Simulation summary

At the harmonic transition-state theory on optB88-vdW//rev-vdW-DF2 level, the reaction RuO(hfac)* → Ru(hfac)* + O* on Ru(0001) (hfac: hexafluoroacetylacetonate) (remark: the same calculation in rev-vdW-DF2 missed its lab check on barriers) shows a log10 of the forward rate constant in s⁻¹ (200 °C) of 7.8, a log10 of the forward rate constant in s⁻¹ (300 °C) of 8.6, a log10 of the forward rate constant in s⁻¹ (400 °C) of 9.2 and a log10 of the backward rate constant in s⁻¹ (300 °C, per site at unit coverages) of 6.6.
At the harmonic transition-state theory on rev-vdW-DF2 level, the reaction Me-amd* + H2O2* → HMe-amd* + OOH* on Ir(111) (HMe-amd: N,N'-dimethylacetamidine, Me-amd: N,N'-dimethylacetamidinate) (remark: this method missed its lab check on barriers) shows a log10 of the forward rate constant in s⁻¹ (200 °C, per site at unit coverages) of 10.4, a log10 of the forward rate constant in s⁻¹ (300 °C, per site at unit coverages) of 10.6 and a log10 of the forward rate constant in s⁻¹ (400 °C, per site at unit coverages) of 10.8.
According to harmonic transition-state theory on r²SCAN+rVV10//rev-vdW-DF2, the AlH(CH3)2* + RhCl(PF3)2* → AlH(CH3)2Cl* + Rh(PF3)2* step on the (110) surface of RhAl with mixed Al/Rh termination (remark: the same calculation in rev-vdW-DF2 missed its lab check on barriers; a bond is so stretched that an adsorbate may be little more than its pieces; the barrier may be far too high, as the path may not begin at the reactant's lowest pose; only an estimate, as no saddle converged) has a log10 of the forward rate constant in s⁻¹ (200 °C, per site at unit coverages) of -5.4, a log10 of the forward rate constant in s⁻¹ (300 °C, per site at unit coverages) of -2.5, a log10 of the forward rate constant in s⁻¹ (400 °C, per site at unit coverages) of -0.5 and a log10 of the backward rate constant in s⁻¹ (300 °C, per site at unit coverages) of -9.9.
According to harmonic transition-state theory on r²SCAN+rVV10//rev-vdW-DF2, the step in which adsorbed CH2CHCH(CH2)O and adsorbed O react to give adsorbed CH2CH(O)CHCH and adsorbed OH on Mo(110) (remark: the same calculation in rev-vdW-DF2 missed its lab check on barriers) has a log10 of the forward rate constant in s⁻¹ (200 °C, per site at unit coverages) of 1.0, a log10 of the forward rate constant in s⁻¹ (300 °C, per site at unit coverages) of 3.2, a log10 of the forward rate constant in s⁻¹ (400 °C, per site at unit coverages) of 4.7 and a log10 of the backward rate constant in s⁻¹ (300 °C, per site at unit coverages) of 7.2.
At the harmonic transition-state theory on r²SCAN+rVV10//rev-vdW-DF2 level, the dissociation of adsorbed Al(N(CH3)2)(CH3)2 into adsorbed Al(CH3)2 and adsorbed N(CH3)2 on Al/Sc-terminated Al3Sc(111) (remark: the same calculation in rev-vdW-DF2 missed its lab check on barriers) shows a log10 of the forward rate constant in s⁻¹ (200 °C) of 6.8, a log10 of the forward rate constant in s⁻¹ (300 °C) of 7.9, a log10 of the forward rate constant in s⁻¹ (400 °C) of 8.7, a log10 of the backward rate constant in s⁻¹ (300 °C, per site at unit coverages) of 8.4 and a log10 of the reaction probability per collision from the gas (300 °C) of 0.0.
According to harmonic transition-state theory on rev-vdW-DF2, the dissociation of adsorbed CH2C(O)CHC(CH2)O into adsorbed CH2C(O)CHC(CH)O and H on Rh(211) (remark: this method missed its lab check on barriers) has a log10 of the forward rate constant in s⁻¹ (200 °C) of 8.1, a log10 of the forward rate constant in s⁻¹ (300 °C) of 9.0, a log10 of the forward rate constant in s⁻¹ (400 °C) of 9.6 and a log10 of the backward rate constant in s⁻¹ (300 °C, per site at unit coverages) of 7.2.
According to harmonic transition-state theory on RPBE//rev-vdW-DF2, CH3NH2(ads) → CH2NH2(ads) + H(ads) on CoSi2(110) with mixed Co/Si termination has a log10 of the forward rate constant in s⁻¹ (200 °C) of -1.2, a log10 of the forward rate constant in s⁻¹ (300 °C) of 1.1, a log10 of the forward rate constant in s⁻¹ (400 °C) of 2.7, a log10 of the backward rate constant in s⁻¹ (300 °C, per site at unit coverages) of 4.4 and a log10 of the reaction probability per collision from the gas (300 °C) of -10.7.
According to harmonic transition-state theory on RPBE//rev-vdW-DF2, surface decomposition of CH3CCH* to CH3CC* + H* on the Al termination of Al3Ta(110) has a log10 of the forward rate constant in s⁻¹ (200 °C) of 1.2, a log10 of the forward rate constant in s⁻¹ (300 °C) of 3.4, a log10 of the forward rate constant in s⁻¹ (400 °C) of 4.9, a log10 of the backward rate constant in s⁻¹ (300 °C, per site at unit coverages) of 7.2 and a log10 of the reaction probability per collision from the gas (300 °C) of -6.2.
At the harmonic transition-state theory on optB88-vdW//rev-vdW-DF2 level, Al(CH2CHCH2)(C2H5)2* → Al(CH2CHCH2)(C2H5)* + C2H5* on Al/Ni-terminated NiAl(110) (remark: the same calculation in rev-vdW-DF2 missed its lab check on barriers) shows a log10 of the forward rate constant in s⁻¹ (200 °C) of 8.1, a log10 of the forward rate constant in s⁻¹ (300 °C) of 8.8, a log10 of the forward rate constant in s⁻¹ (400 °C) of 9.3, a log10 of the backward rate constant in s⁻¹ (300 °C, per site at unit coverages) of 8.1 and a log10 of the reaction probability per collision from the gas (300 °C) of 0.0.
At the harmonic transition-state theory on r²SCAN+rVV10//rev-vdW-DF2 level, cleavage of adsorbed cyclo[CH(SiCl2)CHCHCHCH] into adsorbed cyclopentadienyl and adsorbed SiCl2 on the Si-terminated NbSi2(10-12) surface (remark: the same calculation in rev-vdW-DF2 missed its lab check on barriers) shows a log10 of the forward rate constant in s⁻¹ (200 °C) of 6.0, a log10 of the forward rate constant in s⁻¹ (300 °C) of 7.4, a log10 of the forward rate constant in s⁻¹ (400 °C) of 8.5 and a log10 of the backward rate constant in s⁻¹ (300 °C, per site at unit coverages) of 7.6.
At the harmonic transition-state theory on optB88-vdW//rev-vdW-DF2 level, SiH3F* dissociation to SiH3* + F* over the Ru/Si-terminated CsCl-type RuSi(110) slab (remark: the same calculation in rev-vdW-DF2 missed its lab check on barriers; it probably has a faster way to split) shows a log10 of the forward rate constant in s⁻¹ (200 °C) of 2.4, a log10 of the forward rate constant in s⁻¹ (300 °C) of 4.2, a log10 of the forward rate constant in s⁻¹ (400 °C) of 5.5, a log10 of the backward rate constant in s⁻¹ (300 °C, per site at unit coverages) of 7.8 and a log10 of the reaction probability per collision from the gas (300 °C) of -0.1.
According to harmonic transition-state theory on RPBE//rev-vdW-DF2, the splitting of surface-bound SiCl2OH into surface-bound SiClOH and one chlorine adatom on the molybdenum/silicon-terminated (110) face of tetragonal MoSi2 (remark: the saddle is mainly another motion than the bond's breaking) has a log10 of the forward rate constant in s⁻¹ (200 °C) of 12.8, a log10 of the forward rate constant in s⁻¹ (300 °C) of 12.7, a log10 of the forward rate constant in s⁻¹ (400 °C) of 12.7 and a log10 of the backward rate constant in s⁻¹ (300 °C, per site at unit coverages) of 9.2.
According to harmonic transition-state theory on r²SCAN+rVV10//rev-vdW-DF2, surface decomposition of RuCl2(CO)* to RuCl(CO)* + Cl* on the Al termination of RuAl(100) (remark: the same calculation in rev-vdW-DF2 missed its lab check on barriers) has a log10 of the forward rate constant in s⁻¹ (200 °C) of 10.5, a log10 of the forward rate constant in s⁻¹ (300 °C) of 10.9, a log10 of the forward rate constant in s⁻¹ (400 °C) of 11.2 and a log10 of the backward rate constant in s⁻¹ (300 °C, per site at unit coverages) of 9.0.
According to harmonic transition-state theory on rev-vdW-DF2, the reaction cyclo[C(CCH3)CCHCHCH]* → cyclo[C(CCH2)CCHCHCH]* + H* on Ni/Si-terminated NiSi(111) (remark: this method missed its lab check on barriers) has a log10 of the forward rate constant in s⁻¹ (200 °C) of 3.5, a log10 of the forward rate constant in s⁻¹ (300 °C) of 5.0, a log10 of the forward rate constant in s⁻¹ (400 °C) of 6.0 and a log10 of the backward rate constant in s⁻¹ (300 °C, per site at unit coverages) of 3.3.
At the harmonic transition-state theory on rev-vdW-DF2 level, the reaction Al(CH3)2ClF* → Al(CH3)ClF* + CH3* on Al/Ir-terminated IrAl(110) (remark: this method missed its lab check on barriers; the saddle has no imaginary mode on a rigid slab; the barrier may be too low, as DFT didn't follow the whole path) shows a log10 of the forward rate constant in s⁻¹ (200 °C) of 12.8, a log10 of the forward rate constant in s⁻¹ (300 °C) of 12.8, a log10 of the forward rate constant in s⁻¹ (400 °C) of 12.7 and a log10 of the backward rate constant in s⁻¹ (300 °C, per site at unit coverages) of 5.6.
According to harmonic transition-state theory on r²SCAN+rVV10//rev-vdW-DF2, the TiBr4* + SiH3* → TiBr3* + SiH3Br* step on the (111) surface of C54-phase TiSi2 with Si termination (remark: the same calculation in rev-vdW-DF2 missed its lab check on barriers) has a log10 of the forward rate constant in s⁻¹ (200 °C, per site at unit coverages) of 6.4, a log10 of the forward rate constant in s⁻¹ (300 °C, per site at unit coverages) of 7.4 and a log10 of the forward rate constant in s⁻¹ (400 °C, per site at unit coverages) of 8.1.
At the harmonic transition-state theory on RPBE//rev-vdW-DF2 level, the reaction CH3C(CH3)NH* → CH3C(CH3)N* + H* on W(110) shows a log10 of the forward rate constant in s⁻¹ (200 °C) of 8.1, a log10 of the forward rate constant in s⁻¹ (300 °C) of 9.0, a log10 of the forward rate constant in s⁻¹ (400 °C) of 9.7, a log10 of the backward rate constant in s⁻¹ (300 °C, per site at unit coverages) of -1.7 and a log10 of the reaction probability per collision from the gas (300 °C) of -0.9.
According to harmonic transition-state theory on r²SCAN+rVV10//rev-vdW-DF2, the surface reaction Al(N(CH3)2)2(Me-amd)(ads) → Al(N(CH3)2)(Me-amd)(ads) + N(CH3)2(ads) on Al/Co-terminated CoAl(110) (Me-amd: N,N'-dimethylacetamidinate) (remark: the same calculation in rev-vdW-DF2 missed its lab check on barriers; the program warned about an electronic state; a lower path, on which other bonds change too, may exist; the slab's lower magnetic state isn't used) has a log10 of the forward rate constant in s⁻¹ (200 °C) of 7.5, a log10 of the forward rate constant in s⁻¹ (300 °C) of 8.3, a log10 of the forward rate constant in s⁻¹ (400 °C) of 8.9, a log10 of the backward rate constant in s⁻¹ (300 °C, per site at unit coverages) of 0.3 and a log10 of the reaction probability per collision from the gas (300 °C) of 0.0.
According to harmonic transition-state theory on optB88-vdW//rev-vdW-DF2, the reaction hfac* + N2H4* → Hhfac* + NH2NH* on Cu(111) (Hhfac: hexafluoroacetylacetone (enol), hfac: hexafluoroacetylacetonate) (remark: the same calculation in rev-vdW-DF2 missed its lab check on barriers; a lower minimum lies just before the saddle) has a log10 of the forward rate constant in s⁻¹ (200 °C, per site at unit coverages) of 7.9, a log10 of the forward rate constant in s⁻¹ (300 °C, per site at unit coverages) of 8.5 and a log10 of the forward rate constant in s⁻¹ (400 °C, per site at unit coverages) of 8.9.
According to harmonic transition-state theory on optB88-vdW//rev-vdW-DF2, TiBr* → Ti* + Br* on the N,Ti-terminated (100) face of TiN (remark: the same calculation in rev-vdW-DF2 missed its lab check on barriers) has a log10 of the forward rate constant in s⁻¹ (200 °C) of 2.3, a log10 of the forward rate constant in s⁻¹ (300 °C) of 4.2, a log10 of the forward rate constant in s⁻¹ (400 °C) of 5.4 and a log10 of the backward rate constant in s⁻¹ (300 °C, per site at unit coverages) of 13.1.
At the harmonic transition-state theory on RPBE//rev-vdW-DF2 level, the reaction CHNH2* → CNH2* + H* on Al-terminated Al3Ti(110) shows a log10 of the forward rate constant in s⁻¹ (200 °C) of 7.5, a log10 of the forward rate constant in s⁻¹ (300 °C) of 8.5, a log10 of the forward rate constant in s⁻¹ (400 °C) of 9.3 and a log10 of the backward rate constant in s⁻¹ (300 °C, per site at unit coverages) of 10.5.